Calculated properties

Crystal  Symmetry  Theory  Result
Sm2Ru3Sn5  I-43m, No. 217  DFT-r2SCAN  net spin moment without 4f moments (with spin-orbit coupling) 0.10 μB per formula unit
CuPdSbS3  P2_12_12_1, No. 19  r²SCAN shifted to the HSE06 gap  calculated onset above band gap 0.20 eV; onset of direct absorption at 10 per μm 1.66 eV; direct absorption at 589 nm 31 per μm; efficiency of an ideal solar cell 0.5 μm thick by direct absorption 28.3 %